Computed values

DFT-LDA predicts that monoclinic Mo$_{2}$W$_{3}$Nb$_{2}$(100) (C2/m, No. 12) (film thickness 9.9 Å) has a work function Φ of 4.14 eV.

SevenNet-0 (machine-learned potential) predicts that a neutral O vacancy (site 1 of 4) in monoclinic yttrium niobate (P2$_{1}$, No. 4) (24-atom supercell, elemental reference states) has a formation energy E$_{f}$ of 4.95 eV.

DFT (r2SCAN) gives monoclinic Al$_{8}$TaNb$_{3}$ (Cm, No. 8) a calculated E$_{gap}$ of 0.00 eV.

PBE+D3 gives a neutral Se vacancy (site 1 of 6) in monoclinic AlInSe$_{2}$ (Cm, No. 8) (36-atom supercell, elemental reference states) (remark: doubtful: it includes the strain energy of another functional's geometry) a formation energy E$_{f}$ of 3.23 eV.

DFT (PBEsol) gives trigonal SnSi$_{3}$Ge$_{4}$ (P3m1, No. 156) a lattice parameter a of 4.009 Å and a unit cell dimension c of 13.24 Å.

hybrid DFT (HSE06) predicts that a neutral Mg vacancy (site 5 of 6) in orthorhombic Mg$_{6}$S$_{3}$SeTe$_{2}$ (Pmm2, No. 25) (24-site supercell) (remark: doubtful: the moment doesn't fit the electron count, so bands are partly filled on this k-mesh) has a calculated maximum bandgap in the neighbourhood of the Fermi energy of 2.190 eV, a calculated HOMO-LUMO energy gap ΔE$_{HL}$ of 0.000 eV, a net μ$_{spin}$ per cell of 1 Bohr magnetons and a maximum local spin moment of 0.176 Bohr magnetons.

revTPSS gives a N atom occupying an O lattice site (next to 2 Al and 2 Hf) in orthorhombic TiHfAl$_{4}$O$_{10}$ (Amm2, No. 38) (5% N-doped) a calculated maximum bandgap in the neighbourhood of the Fermi energy of 2.480 eV and a calculated HOMO-LUMO energy gap ΔE$_{HL}$ of 0.376 eV.

SCAN predicts that the (11-20) surface of NaBeAs (P63/mmc) (7.6 Å film) has an IP of 4.75 eV.

DFT (PBE) predicts that tetragonal Al$_{3}$NiCoIr (P4mm, No. 99) (remark: doubtful: it includes the strain energy of another functional's geometry) has a formation energy per atom of -0.69 eV atom⁻¹.

HSE06@PBE predicts that the (11-20) surface of BeZnO2 (P3m1) (8.9 Å film) has a calculated E$_{gap}$ of 4.19 eV.

DFT (PBEsol) predicts that the (311) surface of Co (Fm-3m) (13.8 Å film) has a spin polarization near E$_{F}$ of -73.47 % and a maximum local spin moment of 1.890 Bohr magnetons.

DFT (r2SCAN) predicts that chalcopyrite zinc tin arsenide(110) (film thickness 6.2 Å) has a surface energy γ of 0.70 J m-2.

rSCAN predicts that an I atom occupying a S lattice site in a sheet of Al$_{4}$Te$_{2}$SeS (sublattice concentration 1/4) (remark: doubtful: it includes the strain energy of another functional's geometry) has a substitutional energy of 1.88 eV.

DFT (PBEsol) gives trigonal GaAl$_{5}$N$_{6}$ (P31m, No. 157) a bulk modulus of 199 GPa.

DFT (PBE) predicts that tetragonal Zn$_{3}$CdPt$_{3}$Li (P$\bar{4}$m2, No. 115) has a DOS near E$_{F}$ (about ±0.4 eV) of 0.321 states/eV per atom.

rev-vdW-DF2 predicts that a sheet of BN (P-6m2) (2 layers) has a mean nearest-neighbor separation of 1.450 Å, an out-of-plane distance between the outermost atoms of 3.301 Å and an average interlayer spacing of 3.300 Å.

MACE-MPA-0+D3(BJ) (machine-learned potential) gives a neutral N vacancy (next to 1 Ga and 3 In) in hexagonal Ga$_{2}$InN$_{3}$ (P6$_{3}$mc, No. 186) (36-atom supercell, elemental reference states) a formation energy E$_{f}$ of 1.11 eV.

optB88-vdW gives hexagonal WNbS$_{4}$ (P$\bar{6}$m2, No. 187) a DOS near E$_{F}$ (about ±0.4 eV) of 0.366 states/eV per atom.

PET-OMat-S (machine-learned potential) predicts that monoclinic NbTaAs$_{2}$P$_{2}$ (Cm, No. 8) has a mean atomic volume of 17.3 Å³/atom.

PBEsol+D3(BJ) predicts that orthorhombic AlGa$_{2}$AsSb$_{2}$(100) (Imm2, No. 44) (film thickness 6.4 Å) (remark: doubtful: it includes the strain energy of another functional's geometry) has a surface energy γ of 0.90 J m-2.

DFT-LDA gives tetragonal Fe$_{2}$CaP$_{2}$(100) (I4/mmm, No. 139) (film thickness 5.7 Å) a DOS near E$_{F}$ (about ±0.2 eV) of 0.886 states/eV per atom, a spin polarization near E$_{F}$ of -39.88 % and a maximum local spin moment of 0.437 Bohr magnetons.

CHGNet 0.3.0 (machine-learned potential) predicts that rhombohedral Zr$_{2}$NiCoO$_{6}$ (R3, No. 146) has a bulk modulus of 111 GPa.

HSE06@PBE predicts that wurtzite boron phosphide(10$\bar{1}$0) (film thickness 8.3 Å) has a conduction band minimum below the vacuum level of 4.07 eV.

rSCAN predicts that rhombohedral ZnCdSe$_{2}$(11$\bar{2}$0) (R3m, No. 160) (film thickness 8.4 Å) has an IP of 6.09 eV.